crystal  case  theory  remark  result
amorphous In-Zn-O with In:Zn = 1:2  O atom (bonded to 2 In and 2 Zn; 2.83 Å from the defect) at an O vacancy holding one H (charge -1; as H on metal; the missing O was bonded to 4 Zn; nearest metals Zn at 1.6 Å, Zn at 1.6 Å, Zn at 1.8 Å, Zn at 2.1 Å and Zn at 3.3 Å)  LAK on r2SCAN geometries  such values missed their lab check; a learned potential made the glass; it may ionize in a larger cell; metals trap two of the electrons, and in HSE06 such forms are almost never as stable as charge +1  C_Q(¹⁷O) 2.49 MHz
amorphous In-Zn oxide (In:Zn = 2:1)  O atom (bonded to 2 In and 2 Zn at 2.02 to 2.22 Å), defect-free, quenched sample 7  HSE06 on r2SCAN geometries  such values missed their lab check; a learned potential made the glass  C_Q(¹⁷O) 2.67 MHz
amorphous In-Ga-O with In:Ga = 2:1  O atom (bonded to 3 In at 2.12 to 2.15 Å), non-defective cell, melt-quench realization 5  HSE06 on r2SCAN geometries  such values missed their lab check; a learned potential made the glass  C_Q(¹⁷O) 5.03 MHz
amorphous In-Zn oxide (In:Zn = 5:1)  O atom (bonded to 4 In at 2.12 to 2.38 Å) (the higher in coupling of 2 such), defect-free, quenched sample 7  HSE06 on r2SCAN geometries  such values missed their lab check; a learned potential made the glass  C_Q(¹⁷O) -1.35 MHz
a-In–Ga–Zn–O with cation ratio In:Ga:Zn = 4:1:1  O atom (bonded to 2 In and 1 Ga; 3.83 Å from the defect) at interstitial H (charge +1; as a hydroxyl; nearest metals In at 2.4 Å, In at 2.6 Å, In at 2.7 Å, Ga at 2.8 Å and Ga at 2.8 Å)  HSE06 on r2SCAN geometries  such values missed their lab check; a learned potential made the glass; includes a lasting rearrangement of the glass  C_Q(¹⁷O) 5.66 MHz
amorphous In-Zn oxide (In:Zn = 1:5)  O atom (bonded to 4 Zn; 2.20 Å from the defect) at interstitial H (charge -1; as a hydroxyl; nearest metals Zn at 2.2 Å, Zn at 2.3 Å, Zn at 2.4 Å, Zn at 2.4 Å and Zn at 2.5 Å)  HSE06 on r2SCAN geometries  such values missed their lab check; a learned potential made the glass; metals trap two of the electrons, and in HSE06 such forms are almost never as stable as charge +1; includes a lasting rearrangement of the glass  C_Q(¹⁷O) -2.83 MHz
amorphous Ga-Zn oxide (Ga:Zn = 2:1)  O atom (bonded to 1 Ga and 2 Zn; 2.97 Å from the defect) at interstitial H (charge +1; as a hydroxyl; nearest metals Ga at 2.4 Å, Zn at 2.5 Å, Zn at 2.6 Å, Ga at 2.8 Å and Ga at 3.1 Å)  LAK on r2SCAN geometries  such values missed their lab check; a learned potential made the glass  C_Q(¹⁷O) 4.80 MHz
a-In–Ga–Zn–O with cation ratio In:Ga:Zn = 3:2:1  O atom (bonded to 1 Ga and 2 Zn; 3.23 Å from the defect) at an O vacancy holding one H (charge -1; as H on metal; the missing O was bonded to 1 In, 1 Ga and 2 Zn; nearest metals Ga at 1.8 Å, Zn at 2.1 Å, In at 2.4 Å, Zn at 2.7 Å and Ga at 3.2 Å)  LAK on r2SCAN geometries  such values missed their lab check; a learned potential made the glass; it may ionize in a larger cell; metals trap two of the electrons, and in HSE06 such forms are almost never as stable as charge +1; the sign means little, as η is near 1  C_Q(¹⁷O) -3.73 MHz
amorphous In-Ga-O with In:Ga = 1:2  O atom (bonded to 2 In and 1 Ga at 1.80 to 2.22 Å), non-defective cell, melt-quench realization 7  HSE06 on r2SCAN geometries  such values missed their lab check; a learned potential made the glass  C_Q(¹⁷O) 4.60 MHz
a-In–Ga–Zn–O with cation ratio In:Ga:Zn = 2:3:1  O atom (bonded to 1 In, 1 Ga and 1 Zn; 3.54 Å from the defect) at interstitial H (charge -1; as a hydroxyl; nearest metals Zn at 2.4 Å, Ga at 2.6 Å, In at 2.7 Å, In at 2.8 Å and Ga at 3.0 Å)  HSE06 on r2SCAN geometries  such values missed their lab check; a learned potential made the glass; it may ionize in a larger cell; metals trap two of the electrons, and in HSE06 such forms are almost never as stable as charge +1  C_Q(¹⁷O) 3.91 MHz
a-In–Ga–Zn–O with cation ratio In:Ga:Zn = 1:3:6  O atom (bonded to 4 Zn at 1.87 to 2.03 Å), non-defective cell, melt-quench realization 5  DFT (r2SCAN)  such values missed their lab check; a learned potential made the glass  C_Q(¹⁷O) -2.36 MHz; asymmetry parameter of the nuclear quadrupole interaction 0.22
a-In–Ga–Zn–O with cation ratio In:Ga:Zn = 1:1:4  O atom (bonded to 1 In and 2 Ga; 3.58 Å from the defect) at interstitial H (charge -1; as H on metal; nearest metals Zn at 1.8 Å, Ga at 1.8 Å, Zn at 2.2 Å, Zn at 2.5 Å and Zn at 2.7 Å)  HSE06 on r2SCAN geometries  such values missed their lab check; a learned potential made the glass; usually not the lowest form at this charge  C_Q(¹⁷O) 5.22 MHz
InGaZnO$_{4}$ in a low-density amorphous state at 4.75 g/cm³  O atom (bonded to 2 Ga and 1 Zn; 3.61 Å from the defect) at an O vacancy with one H 4.3 Å away (charge +1; as H on metal; the missing O was bonded to 2 In and 1 Ga; the metals nearest to the vacant site are Ga at 1.9 Å, In at 2.4 Å, In at 2.9 Å, Zn at 3.3 Å and Zn at 4.0 Å)  HSE06 on r2SCAN geometries  such values missed their lab check; a learned potential made the glass  C_Q(¹⁷O) 5.60 MHz
a-In–Ga–Zn–O with cation ratio In:Ga:Zn = 3:1:1  O atom (bonded to 1 In, 1 Ga and 2 Zn at 1.85 to 2.24 Å), non-defective cell, melt-quench realization 5  DFT (r2SCAN)  such values missed their lab check; a learned potential made the glass  C_Q(¹⁷O) -2.57 MHz; asymmetry parameter of the nuclear quadrupole interaction 0.48
amorphous In-Ga-O with In:Ga = 3:1  O atom (bonded to 3 In and 1 Ga at 2.12 to 2.21 Å), non-defective cell, melt-quench realization 6  HSE06 on r2SCAN geometries  such values missed their lab check; a learned potential made the glass  C_Q(¹⁷O) -3.56 MHz
amorphous Ga$_{2}$O$_{3}$  O atom (bonded to 3 Ga; 3.62 Å from the defect) at an O vacancy with one H 2.5 Å away (charge -1; as H on metal; the missing O was bonded to 3 Ga; the metals nearest to the vacant site are Ga at 1.1 Å, Ga at 1.6 Å, Ga at 2.5 Å, Ga at 3.1 Å and Ga at 3.4 Å)  LAK on r2SCAN geometries  such values missed their lab check; a learned potential made the glass; metals trap two of the electrons  C_Q(¹⁷O) 5.64 MHz
a-In–Ga–Zn–O with cation ratio In:Ga:Zn = 2:1:2  O atom (bonded to 3 In and 1 Zn; 3.64 Å from the defect) at an O vacancy holding two H (charge +2; as one H on metal and a hydroxyl; the missing O was bonded to 2 In and 1 Zn; nearest metals In at 1.8 Å, Zn at 2.5 Å, Zn at 2.7 Å, In at 2.8 Å and Zn at 3.2 Å)  DFT (r2SCAN)  such values missed their lab check; a learned potential made the glass; the structure isn't a minimum in HSE06; includes a lasting rearrangement of the glass  C_Q(¹⁷O) 1.24 MHz; asymmetry parameter of the nuclear quadrupole interaction 0.52
amorphous In$_{2}$O$_{3}$  O atom (bonded to 4 In; 3.97 Å from the defect) at an O vacancy (charge +2; the missing O was bonded to 3 In; nearest metals In at 2.2 Å, In at 2.4 Å, In at 2.6 Å, In at 3.0 Å and In at 3.4 Å)  DFT (r2SCAN)  such values missed their lab check; a learned potential made the glass  C_Q(¹⁷O) 2.01 MHz; asymmetry parameter of the nuclear quadrupole interaction 0.61
amorphous Ga-Zn oxide (Ga:Zn = 1:2)  O atom (bonded to 4 Zn at 1.95 to 2.00 Å), defect-free, quenched sample 6  HSE06 on r2SCAN geometries  such values missed their lab check; a learned potential made the glass  C_Q(¹⁷O) -0.91 MHz
amorphous Ga-Zn-O with Ga:Zn = 1:5  O atom (bonded to 4 Zn; 2.54 Å from the defect) at interstitial H (charge +1; as a hydroxyl; nearest metals Zn at 2.4 Å, Zn at 2.4 Å, Zn at 2.5 Å, Zn at 2.5 Å and Zn at 2.7 Å)  HSE06 on r2SCAN geometries  such values missed their lab check; a learned potential made the glass  C_Q(¹⁷O) -2.13 MHz
amorphous Ga-Zn oxide (Ga:Zn = 1:1)  O atom (bonded to 1 Ga and 3 Zn at 1.89 to 2.10 Å), defect-free, quenched sample 6  DFT (r2SCAN)  such values missed their lab check; a learned potential made the glass; the sign means little, as η is near 1  C_Q(¹⁷O) -3.42 MHz; asymmetry parameter of the nuclear quadrupole interaction 0.90
amorphous In-Zn-O with In:Zn = 1:3  O atom (bonded to 1 In and 3 Zn; 3.35 Å from the defect) at interstitial H (charge -1; as a hydroxyl; nearest metals Zn at 2.4 Å, Zn at 2.4 Å, Zn at 2.7 Å, Zn at 2.8 Å and Zn at 2.9 Å)  DFT (r2SCAN)  such values missed their lab check; a learned potential made the glass; it may ionize in a larger cell; metals trap two of the electrons, and in HSE06 such forms are almost never as stable as charge +1; includes a lasting rearrangement of the glass  C_Q(¹⁷O) 1.69 MHz; asymmetry parameter of the nuclear quadrupole interaction 0.74
amorphous In-Ga-O with In:Ga = 1:5  O atom (bonded to 3 Ga; 3.79 Å from the defect) at interstitial H (charge +1; as a hydroxyl; nearest metals Ga at 2.4 Å, Ga at 2.5 Å, Ga at 2.7 Å, Ga at 2.7 Å and In at 3.5 Å)  DFT (r2SCAN)  such values missed their lab check; a learned potential made the glass; includes a lasting rearrangement of the glass  C_Q(¹⁷O) 5.66 MHz; asymmetry parameter of the nuclear quadrupole interaction 0.85
amorphous Ga-Zn oxide (Ga:Zn = 5:1)  O atom (bonded to 2 Ga and 1 Zn at 1.83 to 2.00 Å) (the lower in coupling of 2 such), defect-free, quenched sample 5  HSE06 on r2SCAN geometries  such values missed their lab check; a learned potential made the glass  C_Q(¹⁷O) -5.51 MHz
a-In–Ga–Zn–O with cation ratio In:Ga:Zn = 1:4:1  O atom (bonded to 3 Ga; 1.55 Å from the defect) at interstitial H (charge -1; as a hydroxyl; nearest metals Ga at 2.5 Å, Zn at 2.5 Å, Ga at 2.5 Å, Ga at 2.5 Å and Ga at 2.7 Å)  DFT (r2SCAN)  such values missed their lab check; a learned potential made the glass; metals trap two of the electrons, and in HSE06 such forms are almost never as stable as charge +1; includes a lasting rearrangement of the glass  C_Q(¹⁷O) 4.50 MHz; asymmetry parameter of the nuclear quadrupole interaction 0.17
a-In–Ga–Zn–O with cation ratio In:Ga:Zn = 1:3:2  O atom (bonded to 3 Ga and 1 Zn; 2.67 Å from the defect) at an O vacancy with one H 3.9 Å away (charge -1; as H on metal; the missing O was bonded to 1 Ga and 3 Zn; the metals nearest to the vacant site are Ga at 1.6 Å, Zn at 1.6 Å, Ga at 2.0 Å, Ga at 3.2 Å and Ga at 3.3 Å)  DFT (r2SCAN)  such values missed their lab check; a learned potential made the glass; it may ionize in a larger cell; metals trap two of the electrons, and in HSE06 such forms are almost never as stable as charge +1  C_Q(¹⁷O) -2.26 MHz; asymmetry parameter of the nuclear quadrupole interaction 0.53
a-In–Ga–Zn–O with cation ratio In:Ga:Zn = 10:1:1  O atom (bonded to 3 In and 1 Zn; 3.84 Å from the defect) at an O vacancy (charge +2; the missing O was bonded to 2 In and 1 Zn; nearest metals Zn at 2.2 Å, In at 2.3 Å, In at 2.9 Å, Ga at 3.0 Å and In at 3.6 Å)  HSE06 on r2SCAN geometries  such values missed their lab check; a learned potential made the glass  C_Q(¹⁷O) 3.53 MHz
amorphous In-Ga-Zn oxide (In:Ga:Zn = 2:1:3)  O atom (neighbours Zn at 1.90 Å (which has 2 O), Zn at 1.96 Å (4 O), Zn at 2.03 Å (5 O), Zn at 2.08 Å (4 O); 2.83 Å from the defect) at an O vacancy (charge 0; the missing O was bonded to 1 In and 2 Zn; nearest metals Zn at 1.2 Å, In at 1.8 Å, Zn at 2.5 Å, Zn at 3.3 Å and Zn at 3.3 Å)  DFT (r2SCAN)  such values missed their lab check; a learned potential made the glass  C_Q(¹⁷O) 1.64 MHz; asymmetry parameter of the nuclear quadrupole interaction 0.41
amorphous In-Zn-O with In:Zn = 1:1  O atom (bonded to 3 In and 1 Zn; 2.83 Å from the defect) at an O vacancy (charge 0; the missing O was bonded to 2 In and 2 Zn; nearest metals In at 1.4 Å, Zn at 1.7 Å, In at 2.6 Å, Zn at 2.7 Å and Zn at 3.0 Å)  HSE06 on r2SCAN geometries  such values missed their lab check; a learned potential made the glass; it may ionize in a larger cell  C_Q(¹⁷O) -3.71 MHz
a-In–Ga–Zn–O with cation ratio In:Ga:Zn = 3:1:2  O atom (bonded to 1 In, 1 Ga and 1 Zn; 3.32 Å from the defect) at an O vacancy (charge 0; the missing O was bonded to 1 In and 2 Zn; nearest metals Zn at 1.7 Å, Zn at 1.8 Å, In at 1.8 Å, In at 3.2 Å and Ga at 3.5 Å)  DFT (r2SCAN)  such values missed their lab check; a learned potential made the glass  C_Q(¹⁷O) 2.78 MHz; asymmetry parameter of the nuclear quadrupole interaction 0.78